Calculated properties

Calculations on RuAl3 in P-3m1 with PBEsol yield a c-axis resistivity scaling figure of merit (ρ<sub>0λ</sub>) of 6.705 10⁻¹⁶ Ω m².

With EV93, we obtain for Hf<sub>2</sub>NbC<sub>2</sub>N in I4mm a c-axis resistivity scaling figure of merit (ρ<sub>0λ</sub>) of 18.74 10⁻¹⁶ Ω m².

Calculations on Li<sub>2</sub>Cu in P4/mmm (on the lattice of Ag2Cu) with PBEsol yield a c-axis resistivity scaling figure of merit (ρ<sub>0λ</sub>) of 13.39 10⁻¹⁶ Ω m².

Calculations on ScNiZn<sub>4</sub> in P-6m2 (on the lattice of YNiZn4) with r²SCAN yield a c-axis resistivity scaling figure of merit (ρ<sub>0λ</sub>) of 9.987 10⁻¹⁶ Ω m².

Calculations on LaGa2 in I41/amd with r²SCAN yield a c-axis resistivity scaling figure of merit (ρ<sub>0λ</sub>) of 16.98 10⁻¹⁶ Ω m².

With r²SCAN, we obtain for Ti5Zn in P4/mmm a c-axis resistivity scaling figure of merit (ρ<sub>0λ</sub>) of 17.16 10⁻¹⁶ Ω m².

With r²SCAN, we obtain for Sc<sub>2</sub>MoAl<sub>3</sub> in R-3m a c-axis resistivity scaling figure of merit (ρ<sub>0λ</sub>) of 15.10 10⁻¹⁶ Ω m².

With r²SCAN, we obtain for Sc3Zn2Cd in P4/mmm a c-axis resistivity scaling figure of merit (ρ<sub>0λ</sub>) of 13.26 10⁻¹⁶ Ω m².